DFT results

Calculations on the barium chromium oxide Ba2CrO4 [Pnma] (double counting: following, kelvin: 600) with PBEsol+DMFT at 600 K, paramagnetic yield a calculated energy gap of the paramagnetic state from dynamical mean-field theory of 1.4 eV, a largest long-time local moment (z component, paramagnetic DMFT) of 1.9 μ_B and a highest DMFT-calculated instantaneous local moment along the quantization axis of 2.24 μ_B.

With HSEsol, we obtain for ferroelectric α-K2ZnBr4 a calculated bandgap of 4.94 eV.

With r²SCAN, we obtain for the cobalt aluminum silicide CoAlSi [Pnma] a bulk elastic modulus of 162 GPa.

Calculations on the Mn-Ru-Pt compound Mn2RuPt9 [P-3m1] with r²SCAN yield a magnetic moment per atom of 1.11 μB per atom.